DFT results

- Gd₂TiO₅ (space group P2₁/c, monoclinic): r2SCAN shifted to the HSE06 gap zero-frequency electronic refractive index 1.98, optical permittivity ε_opt 3.92, refractive index at 589 nm 2.02, static electronic birefringence 0.109, birefringence at a wavelength of 589 nm 0.117, V-number 39
- KAu₄Sn₂ (space group I-4c2, tetragonal): r²SCAN D(EF) 0.30 per eV per atom
- Li₂BaPH (space group Cmcm, orthorhombic): HSE computed smallest direct gap 1.93 eV, computed band-gap energy (incl. SOC) 1.93 eV
- C₆H₄N₂S₄ (space group P2₁/c, monoclinic): r2SCAN+rVV10 shifted to the HSE06 gap refractive index n at 22° from [100] (λ = 589 nm) 1.69, index of refraction at 589 nm for light polarized 33° from the c-axis 2.36, b-axis refractive index at 589 nm 2.56